DFT-r2SCAN predicts that a platinum-on-nickel substitution (Pt_Ni) in tetragonal nickel cobalt sulfide (I41/amd, tetragonal) (substituted fraction x = 1/4) (remark: doubtful: it includes the strain energy of another functional's geometry) has an energy of substitution of 0.67 eV.

optB88-vdW gives an indium-on-scandium substitution (In_Sc) in rhombohedral ScZnAlO4 (R3m, rhombohedral) (substituted fraction x = 1/4) (remark: doubtful: it includes the strain energy of another functional's geometry) an energy of substitution of 5.71 eV.

DFT-r2SCAN gives a silicon-on-antimony substitution (Si_Sb) (next to 1 Al and 3 Ga) in trigonal GaAl2Sb3 (P3m1, trigonal) (substituted fraction x = 1/12) an energy of substitution of 1.16 eV.

DFT-PBE gives a chlorine-on-sulfur substitution (Cl_S) in tetragonal Cd2SSe (P4/mmm, tetragonal) (substituted fraction x = 1/8) (remark: doubtful: it includes the strain energy of another functional's geometry) an energy of substitution of -0.88 eV.